DFT results

r2SCAN+rVV10//rev-vdW-DF2 predicts that the dissociation of adsorbed CH3CH into adsorbed CH2CH and H on Mo(110) (remark: not checked against measurements) has a reaction energy (each species adsorbed separately) of -0.75 eV.
r2SCAN+rVV10//rev-vdW-DF2 predicts that CH3C(CH)CH2* + O* -> CH2C(CH)CH2* + OH* on Ru (10-15) (remark: not checked against measurements) has a reaction energy (each species adsorbed separately) of -0.32 eV.
rev-vdW-DF2//r2SCAN+rVV10 gives the reaction O-[C5H13O2Si]* + HfCp2Me2 → O-Hf(C5H5)2Me* + [C5H13O2Si]Me (HfCp2Me2 = bis(cyclopentadienyl)dimethylhafnium) at a full inhibitor layer of trimethoxy(propyl)silane (bound by Si(nPr)(OMe)3 + H* → SiC5H13O2* + CH4O; 2.8 per nm²), less one molecule per cell, on non-crystalline SiO2 with 4.1 surface OH groups per square nanometer (cell footprint 1.45 nm²) (remark: not checked against measurements; one patch of a glass that a learned potential made; the slab has a lower form) a reaction energy (from the separated reactants to the adsorbed products) of -0.16 eV and a reaction energy (from the separated reactants to the separated products) of -0.40 eV.